Task: estimate the rev-vdW-DF2 result for the reaction HF* + O* → OH* + F* on Ir(111).
Answer: r(F···H) of the scissile bond in the transition structure 1.05 angstrom, r(H···O) of the newly forming bond in the transition structure 1.40 angstrom, magnitude of the imaginary frequency at the transition state in the rigid-slab approximation 206 cm^-1, transition-state net Bader charge of the adsorbate -0.87 e and ZPE correction to the forward barrier 0.00 eV

Task: estimate the rev-vdW-DF2 result for the reaction HF* → F* + H* on Rh(211).
Answer: r(F···H) of the scissile bond in the transition structure 1.30 angstrom, magnitude of the imaginary frequency at the transition state in the rigid-slab approximation 1095 cm^-1, transition-state net Bader charge of the adsorbate -0.38 e and ZPE correction to the forward barrier -0.18 eV

Task: estimate the rev-vdW-DF2 result for HF* → F* + H* on Co/Si-terminated CoSi(100).
Answer: r(F···H) of the scissile bond in the transition structure 1.18 angstrom, magnitude of the imaginary frequency at the transition state in the rigid-slab approximation 921 cm^-1, transition-state net Bader charge of the adsorbate -0.37 e and ZPE correction to the forward barrier -0.13 eV

Q: What does rev-vdW-DF2 give for the surface reaction HF_ads + O_ads → OH_ads + F_ads on Mo(110)?
A: The r(F···H) of the scissile bond in the transition structure is 1.14 angstrom, the r(H···O) of the newly forming bond in the transition structure is 1.24 angstrom, the magnitude of the imaginary frequency at the transition state in the rigid-slab approximation is 466 cm^-1, the transition-state net Bader charge of the adsorbate is -1.23 e and the ZPE correction to the forward barrier is -0.03 eV.

Q: What does rev-vdW-DF2 give for HF* ⟶ F* + H* at the Si-terminated RhSi(011) surface (MnP structure, lattice constants b < a < c)?
A: The r(F···H) of the scissile bond in the transition structure is 1.08 angstrom, the magnitude of the imaginary frequency at the transition state in the rigid-slab approximation is 362 cm^-1, the transition-state net Bader charge of the adsorbate is -0.25 e and the ZPE correction to the forward barrier is -0.08 eV.